Computed values

BCl₃ adsorbed on the hydrogen-terminated Si₀.₅Ge₀.₅(100) surface with a (2×1) dimer reconstruction and a single H on each dimer atom, coverage 0.82 per nm², intact by r2SCAN+rVV10 (remark: one random arrangement of the alloy) => shortest nonbonded distance from B of the adsorbed species to H of the substrate surface 2.57 angstrom, largest-magnitude change in B-Cl bond length on adsorption (signed) 0.005 angstrom
B2H6 adsorbed on amorphous InGaZnO4 with 6.9 OH per nm², coverage 0.86 per nm², intact by r2SCAN+rVV10 (remark: one small patch, and a learned potential made the glass; the surface is metastable, as it has a lower form; at best metastable, as a reacted form is lower in r2SCAN+rVV10) => shortest nonbonded distance from B of the adsorbed species to H of the substrate surface 2.36 angstrom, largest-magnitude change in B-H bond length on adsorption (signed) 0.005 angstrom
B₂H₆ adsorbed on 4H-SiC(0001) with monolayer H termination of the top Si atoms, coverage 1.02 per nm², intact by r2SCAN+rVV10 => shortest nonbonded distance from B of the adsorbed species to H of the substrate surface 2.94 angstrom, largest-magnitude change in B-H bond length on adsorption (signed) 0.002 angstrom
BF3 adsorbed on Si(100)-(2×1), with one H on each dimer atom, coverage 0.85 per nm², intact by r2SCAN+rVV10 => shortest nonbonded distance from B of the adsorbed species to H of the substrate surface 2.38 angstrom, largest-magnitude change in B-F bond length on adsorption (signed) 0.007 angstrom